Calculated properties

compound, symmetry, case, functional, remark, ΔEf [eV per atom], observed
PtAgRbF6, "P312, trigonal", -, r²SCAN+D3(BJ)-ATM, -, -1.89, -
TlLa5Se4, "I4/m, tetragonal", -, BLYP, doubtful: it includes the strain energy of another functional's geometry, -1.68, -
TaSeTe, "P3m1, trigonal", "2D slab, 1-layer", r²SCAN+SOC, doubtful: it includes the strain energy of another functional's geometry, -0.60, -
Ca2SCl2, "R-3m, rhombohedral", -, MACE-MPA-0+D3(BJ) (machine-learned potential), -, -2.50, -
IrSc2, "Fd-3m, cubic", -, DFT-LDA, doubtful: it includes the strain energy of another functional's geometry, -0.76, -
Cs4Sb2O5, "Cm, monoclinic", -, MACE-MPA-0+D3(BJ) (machine-learned potential), -, -1.69, -
Nb3Sc6LiNa2N12, "Fmm2, orthorhombic", -, r²SCAN+D3(BJ), -, -1.64, -
ordered Hf2Zr1.5Ti1.5Cu, "R-3m, rhombohedral", -, GGA-PBEsol, -, 0.07, -
CdCa2PSb, "Cmc21, orthorhombic", -, PET-OMAD-S (machine-learned potential), -, -0.88, -
Ru5Fe3Ir, "Imm2, orthorhombic", -, r²SCAN, doubtful, 0.09, -
Al8N4AsP3, Cm, -, GGA-PBEsol, -, -0.75, -
SnPb6Se2Te5, "I4mm, tetragonal", -, DFT-LDA, doubtful: it includes the strain energy of another functional's geometry, -0.36, -
Al3As2Sb, Pmn21, -, DFT-LDA, -, -0.38, -
W2Zr, "P63/mmc, hexagonal", -, r²SCAN+SOC, doubtful: it includes the strain energy of another functional's geometry, -0.09, -
Sc4SbBi3, "P2/c, monoclinic", -, r²SCAN+SOC, -, -0.91, -
Nb3Te5Se, "Cm, monoclinic", -, r²SCAN+D3(BJ)-ATM, -, -0.60, -
SnSc4GeN, "Cmcm, orthorhombic", -, DFT-LDA, doubtful: it includes the strain energy of another functional's geometry, -1.24, -
ZnCu2Au, "I4/mmm, tetragonal", -, PBEsol+D3, doubtful: it includes the strain energy of another functional's geometry, -0.19, -
Au2Ag2GeSb3, "P4/mmm, tetragonal", -, vdW-DF-C09, doubtful: it includes the strain energy of another functional's geometry, 0.25, -
marcasite FeS2, Pnnm, -, HSE, -, -0.44, "formation enthalpy = -169.5 kJ/mol (marcasite, 298 K)"
Cu3Ca2SrO6, "C2/m, monoclinic", -, GAM, -, -1.41, -
Nb2TiSi3Ge3, "C2, monoclinic", -, SG4, -, -0.64, -
Al5Ni4Ru, "C2/m, monoclinic", -, TM, doubtful: it includes the strain energy of another functional's geometry, -0.65, -
GaFeMnMo, "F-43m, cubic", -, HSE, doubtful: it includes the strain energy of another functional's geometry, 0.58, -